{"compound": "cubic NiSi2", "space_group": "Fm-3m, no. 225", "system": "fluorite-type structure, in tension along [100], other stresses relaxed", "method": "r2SCAN", "d(Si–Si) (most elongated Si–Si bond, tensile strain ε = 12.5%) [Å]": 3.028, "d(Si–Si) (most elongated Si–Si bond, tensile strain ε = 15%) [Å]": 3.096, "d(Si–Si) (most elongated Si–Si bond, tensile strain ε = 17.5%) [Å]": 3.163, "d(Si–Si) (most elongated Si–Si bond, tensile strain ε = 20%) [Å]": 3.230, "d(Si–Si) (most elongated Si–Si bond, tensile strain ε = 22.5%) [Å]": 3.297, "d(Si–Si) (most elongated Si–Si bond, tensile strain ε = 25%) [Å]": 3.365}
{"compound": "initially clean Cu(111) carrying 9.1 Cl per square nanometre", "system": "one impact of a neutral 25 eV Ar atom, incident along the normal, aimed at a point 0.1 Å from the highest Cu atom, on a line that passes 1.83 Å from Cl 1.6 Å above the top and 1.97 Å from Cl 1.6 Å above the top, slab at 0 K, at the moment of the greatest force on the projectile", "method": "r2SCAN+rVV10 on r2SCAN geometries", "remark": "not checked against measurements; one trajectory, not a mean", "potential energy U, with U = 0 for the slab at rest and the projectile infinitely far away [eV]": 11.64}
{"compound": "orthorhombic NiSi", "space_group": "Pnma, no. 62", "system": "suspended 1.51 nm diameter [001]-oriented nanowire, 84 atoms per repeat, as Ni42Si42", "method": "RPBE on rescaled r2SCAN geometries", "remark": "not checked against measurements; partly reconstructed from the ideal cut", "formation energy per atom relative to the parent bulk crystal at 0 K [eV per atom]": 0.331, "energy relative to bulk, normalised to the nominal surface area (T = 0 K) [J/m2]": 1.63}
{"compound": "interstitial Ta in OSG (SiCOH) (a quarter of bridging linkages CH2)", "system": "charge +1, Fermi level at mid-gap, mean over cells' lowest sites", "method": "HSE06 on r2SCAN geometries", "remark": "not checked against measurements; the glass is a bond-switching model", "solution energy relative to a free tantalum atom [eV]": -3.72}
{"compound": "an O dangling bond (backed by two Hf) with added H near the interface of amorphous HfO2 on monolayer WS2", "system": "1.5 Å into the amorphous HfO2 from interface 2", "method": "r2SCAN+rVV10", "remark": "one site in one model; this method missed its lab check", "O–H bond length in charge state 0 [Å]": 0.969, "harmonic O-H bond-stretching frequency, q = 0 [1/cm]": 3688, "fundamental O-H stretch frequency (anharmonic), charge state 0 [1/cm]": 3504, "harmonic ω(O-D) at charge state 0 [1/cm]": 2685, "ν_anh(O-D), charge 0 [1/cm]": 2587}
{"compound": "monocation [Y(C2H3O2)2(H2O)5]⁺ in water solution", "system": "tricapped trigonal prismatic, singlet, ligand bound by 4 carboxyl O; ligand, in any protonation state: acetate", "method": "ωB97M-V/SMD//B3LYP-D4 with no outer waters", "lowest yttrium–carboxyl oxygen Wiberg bond order": 0.28, "highest Wiberg bond index for coordination of the ligand's carboxyl oxygen to yttrium": 0.31, "Y–Ow Wiberg bond index (min)": 0.27, "maximum Y–OH₂ Wiberg bond index": 0.29}
{"compound": "the reaction (CH3)2NNH2* → CH3N(CH2)NH2* + H* on Mo(110) precovered with 2.3 acac per nm²", "system": "1.75 nm² cell, acac: acetylacetonate", "method": "RPBE//rev-vdW-DF2", "remark": "the layer has a lower arrangement that the search missed; the reactant is unbound in this method, so this means little", "activation barrier relative to the adsorbed reactant [eV]": 0.60}
{"compound": "ordered Hf0.5Zr0.5O2", "space_group": "P21, no. 4", "system": "Pb_Zr, an ordered alloy", "method": "G0W0 from r2SCAN + r2SCAN relaxation energies", "remark": "spin-orbit coupling matters here, and is left out; the host's gap may be too narrow; not converged with the cell's size; not checked against measurements", "(2-/0) charge transition level above the VBM [eV]": 2.90}
{"compound": "cubic AuAl2", "space_group": "Fm-3m, no. 225", "system": "Re_Au", "method": "r2SCAN", "remark": "not checked against measurements", "solution energy of Re relative to bulk Re and bulk Au [eV]": 2.17}
{"compound": "gas-phase silylation Rh(Me-amd)(CO)2 + Si2H6 → Rh(SiH3)(CO)2 + SiH3N(C(CH3)(NCH3))(CH3)", "system": "Me-amd: N,N'-dimethylacetamidinate", "method": "ωB97X-D3(BJ)", "new Rh–Si bond length in the first product [Å]": 2.29, "Rh-Si Mayer BO (bond formed, product 1)": 1.06, "charge on Rh in the first product from Hirshfeld population analysis [e]": 0.07, "Si-N bond length in the second product (bond formed by the reaction) [Å]": 1.76, "Si–N Mayer bond order in the second product (new bond)": 1.14, "Hirshfeld charge on Si in the second product [e]": 0.32}
{"compound": "a-In–Ga–Zn–O with cation ratio In:Ga:Zn = 3:1:1", "system": "O atom (bonded to 2 Ga and 1 Zn; 3.63 Å from the defect) at interstitial H (charge -1; as a hydroxyl; nearest metals In at 2.3 Å, Zn at 2.3 Å, Zn at 2.6 Å, In at 2.7 Å and In at 2.8 Å)", "method": "r2SCAN", "remark": "not checked against measurements; a learned potential made the glass; it may ionize in a larger cell; metals trap two of the electrons, and in HSE06 such forms are almost never as stable as charge +1; without the cell's charged background, about 0.2 eV higher per unit of positive charge; with the core hole its sign may differ", "O 1s binding energy shift in the initial-state approximation, relative to the O mean in the pristine film [eV]": -0.76, "defect-induced initial-state shift in the O 1s binding energy of the same atom [eV]": -0.54}
{"compound": "zinc blende Al0.75Sc0.25N with C on 2.08% of the anion sites and O on 2.08% of the anion sites", "system": "stress-free, one quasi-random Al36Sc12CN46O cell", "method": "r2SCAN+rVV10", "remark": "not checked against measurements", "unit-cell parameter a [Å]": 4.493}
{"compound": "In-Zn-O in the amorphous phase (In:Zn at. ratio 5:1)", "system": "In atom (neighbours O at 2.10, 2.12, 2.16, 2.18 and 2.22 Å; nearest metal In at 3.07 Å; 2.37 Å from the defect) at an O vacancy with one H 3.6 Å away (charge 0; as H on metal; the missing O was bonded to 4 In; the metals nearest to the vacant site are In at 2.0 Å, In at 2.2 Å, In at 2.4 Å, In at 2.5 Å and In at 3.5 Å)", "method": "HSE06 on r2SCAN geometries", "remark": "a learned potential made the glass; it may ionize in a larger cell; this form is never the stable one in HSE06", "s-projected atomic spin population (PAW sphere) [electrons]": 0.005, "p-electron spin moment of the atom within its PAW sphere [electrons]": 0.001, "local d spin magnetization in the PAW sphere [electrons]": 0.001}
{"compound": "dissociation of adsorbed (CH3)3CNH2 into adsorbed CH3C(CH2)(CH3)NH2 and H on PF3-precovered Ir(111) (2.9 PF3 per nm²)", "system": "1.03 nm² cell", "method": "rev-vdW-DF2", "C-H bond length in the transition state (breaking bond) [Å]": 1.51, "magnitude of the TS imaginary frequency with the slab atoms held fixed [1/cm]": 819, "q_ads(TS), net Bader charge [e]": 0.28, "zero-point energy contribution to the forward activation barrier [eV]": -0.13}
{"compound": "TiN(001)/a-ZrO2/TiN(001) MIM structure with 5.2 added oxygen atoms per nm²", "system": "O atom (bonded to 3 Zr at 2.14 to 2.18 Å; 2.4 Å from the defect's centre; 3.9 Å into the amorphous ZrO2 from the electrode's outer plane) at an O vacancy (1.9 Å into the amorphous ZrO2 from the electrode's outer plane) in a stack", "method": "r2SCAN ΔSCF", "remark": "atoms' shifts narrowly missed their lab check; one small model of the interface; a lower structure may be missing", "O 1s binding energy shift with respect to the same atom without the defect [eV]": 0.16}
{"compound": "α-quartz SiO2(0001) surface with 9.7 geminal OH groups per nm²", "system": "etch step (*O)SiF3 + FNO(g) → *ONO + SiF4(g) (FNO breaking the last Si-O back bond; once the site has reacted with 1 HF), 1.44 nm² cell", "method": "transition-state theory on HSE06-D3(BJ)//r2SCAN+rVV10", "remark": "r2SCAN+rVV10 missed its lab check on barriers; a lower path may exist", "log₁₀ of the barrier-crossing rate (s⁻¹ per free site) from the gas phase at 25 °C and 1 Torr": -17.0, "log₁₀ of the barrier-crossing rate (s⁻¹ per free site) from the gas phase at 250 °C and 1 Torr": -9.5, "log₁₀ of the barrier-crossing rate (s⁻¹ per free site) from the gas phase at 600 °C and 1 Torr": -5.4}
{"compound": "tetragonal (P42/nmc) Hf0.5Zr0.5O2 with La on 9.38% of the cation sites and P on 9.38% of the cation sites", "system": "stress-free, one quasi-random Hf13Zr13La3P3O64 cell", "method": "r2SCAN", "remark": "the same calculation in r2SCAN+rVV10 missed its lab check; the tetragonal cell is distorted, and is tetragonal only on average", "E − E_mono [meV per formula unit]": -123.9}
{"compound": "Mo(PF3)6(ads) → Mo(PF3)5(ads) + PF3(ads) on Si-terminated t-MoSi2(112)", "method": "harmonic transition-state theory on optB88-vdW//rev-vdW-DF2", "remark": "the same calculation in rev-vdW-DF2 missed its lab check on barriers", "common logarithm of the reaction probability per molecule striking the surface from the gas at 300 °C": -9.5}
{"compound": "the reaction CO* → C* + O* on Al-terminated Ni2Al3(10-11)", "method": "r2SCAN+rVV10//rev-vdW-DF2", "remark": "not checked against measurements", "ΔE_rxn (species adsorbed separately) [eV]": -2.65}
{"compound": "the gas-phase insertion MoO2Br2 + SiHCl → MoO2(SiHBrCl)Br", "method": "ωB97M-V//ωB97X-D3(BJ)", "Eckart tunnelling correction κ for the highest-energy TS at 100 °C": 1, "Eckart tunnelling correction κ for the highest-energy TS at 200 °C": 1, "Eckart tunnelling correction κ for the highest-energy TS at 300 °C": 1, "Eckart tunnelling correction κ for the highest-energy TS at 400 °C": 1}
{"compound": "amorphous Si2N2O with NH2, OH and NH surface densities of 1.7, 3.4 and 3.4 nm⁻², respectively", "system": "etch step (*N)(*O)2Si(NH2) + HF(g) + HF(g) → (*N)(*O)2SiF + HF(g) + NH3(g) (HF replacing NH2, with a second HF as the proton's relay), at the Si that starts bonded to O at 1.63, O at 1.64, N at 1.71 and N at 1.72 Å, whose 1.71 Å bond breaks, 1.18 nm² cell", "method": "HSE06-D3(BJ)//r2SCAN+rVV10", "remark": "r2SCAN+rVV10 missed its lab check on barriers; a higher saddle may lie on the way; its edge-sharing tetrahedra may be unusually reactive; one patch of a glass that a learned potential made; one site of one small amorphous model; the saddle covers only a later part of the step; the surface is metastable, as it has a lower form", "intrinsic activation barrier (referenced to the adsorbed reactants) [eV]": 0.44, "transition-state energy relative to the separated reactants [eV]": -1.19, "max(E_later − E_earlier) over all pairs of states on the reaction pathway, desorption included [eV]": 1.08}
{"compound": "the reaction SiH3N(CH3)2* → N(CH3)2* + SiH3* on Co/Si-terminated CoSi(100) precovered with 3.4 N(CH3)2 per nm²", "system": "1.17 nm² cell", "method": "RPBE//rev-vdW-DF2", "remark": "the layer rearranges into a higher form than its reference, and a lower one may exist; it may split as it lands; the barrier may be too high, as the path starts above the reactants' lowest state; the reactant is unbound in this method, so this means little", "activation barrier relative to the adsorbed reactant [eV]": 1.60}
{"compound": "HfO2(-111) (monoclinic, chlorinated surface, 9.2 Cl/nm²)", "system": "ligand transfer Cl* + Si(CH3)3(NMe2) → NMe2* + SiCl(CH3)3, which hands NMe2 to a top Hf atom (originally bonded to 4 O and 3 Cl), 1.31 nm² cell", "method": "rev-vdW-DF2//r2SCAN+rVV10", "remark": "not checked against measurements; a far lower form of the product probably exists; includes the strain of a crowded layer", "energy of reaction from the isolated reactants to the adsorbed products, without desorption [eV]": 0.86}
{"compound": "α-quartz GeO2", "system": "nearest-neighbor N_O–Y_Ge pair, charge +1, spin 1/2, about C1 symmetry", "method": "PBEsol on HSE06 geometries", "remark": "a lower, rearranged state exists", "total germanium spin population [electrons]": 0.01, "total nitrogen spin population [electrons]": 0.63, "total oxygen spin population [electrons]": 0.35, "total yttrium spin population [electrons]": 0.01}
{"compound": "bilayer of SnSSe (S-Sn-Se from the bottom) midway between AbC AbC and AbC BcA stacking", "system": "sites lettered from the bottom, anions in capitals", "method": "r2SCAN+rVV10", "remark": "not checked against measurements", "E_rel (reference: AbC AbC stacking) [meV per unit cell]": 22.03, "vertical distance between the nearest atomic planes of adjacent layers [Å]": 3.256, "potential step ΔV (upper minus lower vacuum) [mV]": 562.7}
{"compound": "cubic Rh", "space_group": "Fm-3m, no. 225", "system": "pair formed by an off-center F_Rh substitutional defect and an interstitial C atom, 108-site supercell, 2.52 Å apart, sharing no host neighbours, C beside 5 Rh, F beside 4 Rh", "method": "r2SCAN", "relaxation volume change ΔV_rel on pairing [Å^3]": -0.8, "maximum host-atom displacement [Å]": 0.09, "C Bader charge [e]": -0.46, "d_min(C-Rh) [Å]": 1.97, "F Bader charge [e]": -0.68, "d_min(F-Rh) [Å]": 2.27}
{"compound": "the reaction Ru(hfac)2(CO)2(g) + 4 N2H4(g) → Ru(s) + 6 HCN(g) + 6 CO(g) + N2(g) + 12 HF(g)", "system": "hfac: hexafluoroacetylacetonate", "method": "RPBE//rev-vdW-DF2", "remark": "this method missed its lab check, putting depositions too far uphill", "ΔE_elec of reaction [eV]": 2.34, "reaction Gibbs energy at 200 °C with all gaseous species at partial pressures of 1 bar [eV]": -14.31, "reaction Gibbs energy at 300 °C with all gaseous species at partial pressures of 1 bar [eV]": -17.42, "reaction Gibbs energy at 400 °C with all gaseous species at partial pressures of 1 bar [eV]": -20.52}
{"compound": "a-In–Ga–Zn–O with cation ratio In:Ga:Zn = 5:1:3", "system": "O atom (neighbours Zn at 2.00 Å (which has 4 O), In at 2.11 Å (5 O), Zn at 2.15 Å (4 O), In at 2.22 Å (5 O); 3.76 Å from the defect) at an O vacancy holding one H (charge -1; as H on metal; the missing O was bonded to 2 In and 2 Zn; nearest metals In at 1.6 Å, In at 2.0 Å, Zn at 2.1 Å, Zn at 3.2 Å and Zn at 3.5 Å)", "method": "r2SCAN", "remark": "not checked against measurements; a learned potential made the glass; metals trap two of the electrons, and in HSE06 such forms are almost never as stable as charge +1; without the cell's charged background, about 0.2 eV higher per unit of positive charge; with the core hole its sign may differ", "O 1s binding energy shift in the initial-state approximation, relative to the O mean in the pristine film [eV]": 0.38, "defect-induced initial-state shift in the O 1s binding energy of the same atom [eV]": 0.49}
{"compound": "Ga-Zn-O in the amorphous phase (Ga:Zn at. ratio 1:2)", "system": "O atom (bonded to 1 Ga and 2 Zn; 3.68 Å from the defect) at an O vacancy (charge 0; the missing O was bonded to 1 Ga and 3 Zn; nearest metals Zn at 1.4 Å, Ga at 1.7 Å, Zn at 2.5 Å, Zn at 2.7 Å and Zn at 2.8 Å)", "method": "r2SCAN", "remark": "such values missed their lab check; a learned potential made the glass", "C_Q (e²qQ/h) of ¹⁷O [MHz]": 4.65, "EFG asymmetry parameter η": 0.36}
{"compound": "orthorhombic RhSi", "space_group": "Pnma, no. 62", "system": "osmium diffusion by exchange with a vacancy, on Rh's site, paired with a vacancy of Rh, axes b < a < c", "method": "optB86b-vdW on r2SCAN geometries", "remark": "not checked against measurements", "vacancy–solute binding energy, positive for attraction [eV]": 0.20}
{"compound": "cubic Y2O3", "space_group": "Ia-3, No. 206", "system": "Y-site Mn, 6-fold O-coordinated Y site, mean distance 2.28 Å, total magnetic moment 3 μB for q = +1 and 4 μB for q = 0", "method": "HISS", "remark": "such barriers missed their lab check, and real ones can be far lower", "Marcus barrier for electron capture in charge state +1 [eV]": 1.04}
{"compound": "short-circuited RuO2(100)/Hf0.5Zr0.5O2(001)/RuO2(100) capacitor with a polar Pca2_1 film and O-terminated electrodes", "system": "8 cation planes thick, ordered alloy, rutile RuO2 strained to fit the film, abrupt single-domain model, polarization counted from cubic fluorite, with 1/2 O removed for each outermost cation at its top interface, polarized away from the top interface", "method": "RPBE on r2SCAN+rVV10 geometries", "remark": "not checked against measurements; sensitive to spin", "electric field in the film perpendicular to the interfaces (positive in the polarisation direction) [MV/cm]": -1.9}